Simulation summary

Compound, Symmetry, System, Functional, Remark, Result, expt.
chromium disilicide, I4/mmm, -, r2SCAN meta-GGA, -, formation energy from the elements -0.3 eV/atom, CrSi2 (P6222): formation enthalpy -23.1 kcal/mol (298 K)
gallium nitride Ga₇N₆, R3m, -, r2SCAN meta-GGA, -, V/N 12 Å^3/atom, -
SnGe₂O₆, C2/c, (3 1 0) surface, r2SCAN meta-GGA, perhaps lowered by a distortion, γ_surf 1.0 J m-2, -
La2CuGe3, P-6m2, -, isotropic Eliashberg theory in r2SCAN, -, isotropic Eliashberg Tc 3.7 K, -
zirconium aluminum carbide Zr₂Al₄C₅, R3̄m, -, r2SCAN+D4, -, density 4.43 g cm⁻³; decomposition energy (negative if stable) 30 meV atom⁻¹; total DOS at the Fermi energy 0.17 per eV per atom, -
Li₇V₂O₆F₃, C2/m, -, r2SCAN+U, -, B0 101 GPa, -
Be₃AlAsTe₃, Pmn2₁, -, HSEsol, -, ion-clamped dielectric constant 7.38; minimum optical phonon frequency at q = 0 66 1/cm; top of the phonon spectrum at Γ with the LO–TO correction applied 557 1/cm, -
GeSiTe₃, C2, temperature: 300, r2SCAN+rVV10, -, "LTC in the direction of easiest heat flow at room temperature from the phonon Boltzmann equation at the r2SCAN level 0.96 W/m-K; isotopically pure average lattice thermal conductivity at room temperature (r2SCAN, BTE) 0.77 W/m-K; relative weight of four-phonon processes in the scattering of heat-conducting phonons at room temperature (r2SCAN Boltzmann transport) 19.4 %; Λ50 at room temperature (phonon BTE, r2SCAN) 31.9 nm; r2SCAN phonon thermal conductivity in the a direction at room temperature from Boltzmann transport theory 0.80 W/m-K; lattice thermal cond. κ_latt ∥ b (T = 300 K, r2SCAN, Boltzmann eq.) 0.96 W/m-K", -
Y3ThN4, Pm-3m, spin-orbit: if heavy, "the Boltzmann equation for a metal (r2SCAN, scaled by Ziman's formula, with PBEsol's spin-orbit correction)", -, "electrical resistivity due to phonon scattering at 77 K in the Ziman approximation, using r2SCAN with any correction for spin-orbit interaction 0.90 μΩ cm", -
scandium hafnium titanium nitride Sc₄HfTiN₆, C2, -, r2SCAN meta-GGA, -, total magnetic moment per atom 0.0 Bohr magnetons per atom, -
gadolinium nickel antimonide Gd₃NiSb₃, Imm2, -, r2SCAN meta-GGA, -, total magnetic moment per atom 0.0 Bohr magnetons per atom, -
zinc beryllium selenide ZnBe₃Se₄, Pmm2, carriers: holes, "full matrix elements in PBEsol, on HSE06's bands", -, full-matrix-element hole mobility 130 cm² V⁻¹ s⁻¹, -